Calculated properties

HSE06 hybrid DFT run on orthorhombic Ba2ZnBi2 (space group #36) finished: computed direct band gap = 0.289 eV